## calcium nickel silicide CaNiSi$_{3}$ (#107), neutral Ni-site vacancy (V$_\text{Ni}$), simulation box of 25 atoms
HSE06 results
DOS within ~0.4 eV of E$_{F}$: 0.247 states/eV per atom

## lanthanum cobalt palladium germanide La$_{2}$CoPd$_{3}$Ge$_{4}$ (#99)
GGA-PBEsol results
DOS within ~0.4 eV of E$_{F}$: 0.652 states/eV per atom

## MgZrPd (P31m), neutral Mg vacancy, 27-atom cell
r²SCAN results
DOS within ~0.4 eV of E$_{F}$: 0.735 states/eV per atom

## Pd3Au12In (P4/mmm), neutral Au interstitial, 32-atom cell
GGA-PBEsol results
DOS within ~0.4 eV of E$_{F}$: 0.309 states/eV per atom

## Sc$_{4}$Rh$_{2}$PdZn intermetallic (#166), Ta dopant on a Sc site (Ta$_\text{Sc}$) (next to 1 Pd, 4 Rh and 3 Zn), site fraction 1/16
r2SCAN+SOC results
DOS within ~0.4 eV of E$_{F}$: 0.592 states/eV per atom

## Co4NiCu (P-6)
AM05 results
DOS within ~0.4 eV of E$_{F}$: 1.053 states/eV per atom
spin polarisation near the Fermi level: -67.30 %
highest spin magnetic moment among all atomic sites: 1.631 Bohr magnetons

## CoZrSiGe (#160), As dopant on a Si site (As$_\text{Si}$), dopant: As, 12.5%
GGA-PBEsol results
DOS within ~0.4 eV of E$_{F}$: 0.550 states/eV per atom

## HfZrTa$_{4}$ intermetallic (#216), neutral Hf on the Zr site (Hf$_\text{Zr}$), simulation box of 24 atoms
BEEF-vdW results
DOS within ~0.4 eV of E$_{F}$: 1.885 states/eV per atom

## L21 FeCo$_{2}$Si, Ir dopant on a Co site (Ir$_\text{Co}$), site fraction 1/16
LDA results
DOS within ~0.4 eV of E$_{F}$: 1.232 states/eV per atom
spin polarisation near the Fermi level: -65.02 %
total magnetic moment per cell: 39.11 Bohr magnetons
highest spin magnetic moment among all atomic sites: 2.591 Bohr magnetons

## cesium rhodium bromide Cs$_{2}$RhBr$_{5}$ (#123)
optB88-vdW results
DOS within ~0.4 eV of E$_{F}$: 0.988 states/eV per atom

## BaAu3Si (C2/m), La substituting for Ba, 1 in 6
HSE06 results
DOS within ~0.4 eV of E$_{F}$: 0.389 states/eV per atom

## La2NiCu3Si4 (P-4m2)
optB88-vdW results
DOS within ~0.4 eV of E$_{F}$: 0.350 states/eV per atom

## barium copper oxide Ba$_{2}$CuO$_{3}$ (#71), Be dopant on a Cu site (Be$_\text{Cu}$), site fraction 1/5
HSE06 results
remark: doubtful: a missing or small moment may come from starting with too little spin, or none
DOS within ~0.4 eV of E$_{F}$: 0.004 states/eV per atom

## TaMoIr$_{2}$ intermetallic (#123), neutral Ir-site vacancy (V$_\text{Ir}$), simulation box of 32 atoms
LDA results
DOS within ~0.4 eV of E$_{F}$: 0.795 states/eV per atom

## Nb$_{3}$Au$_{2}$ intermetallic (#139), Co dopant on an Au site (Co$_\text{Au}$), dopant: Co, 10%
vdW-DF results
DOS within ~0.4 eV of E$_{F}$: 0.744 states/eV per atom

## MoTaCN (#156), B dopant on a C site (B$_\text{C}$) (site 2 of 2), dopant: B, 25%
LDA results
DOS within ~0.4 eV of E$_{F}$: 0.459 states/eV per atom